First-principles data

| formula | space group | theory | mass density [g cm⁻³] | average nearest-neighbor distance [Å] | lattice parameter a [Å] | c lattice constant [Å] | ⟨d$_{NN}$⟩ (Cd site, 4-fold coordination) [Å] |
|---|---|---|---|---|---|---|---|
| Cd8S5Se3 | P3m1 | DFT-PBEsol | 5.154 | 2.547 | 4.195 | 27.42 | 2.570 |